When an adsorbed Mn monomer at a type-B step (triangular microfacet) on Hf(0001) is calculated with transition-state theory on RPBE with PBEsol's prefactor (remark: the same calculation in r2SCAN+rVV10 missed its lab check on barriers; functionals disagree on its spin; only a scale, as the barrier is under 3 kT), the terrace site-to-site jump frequency per path at 100 °C is 9.8e+10 s⁻¹, the terrace site-to-site jump frequency per path at 250 °C is 2.2e+11 s⁻¹ and the terrace site-to-site jump frequency per path at 400 °C is 3.5e+11 s⁻¹.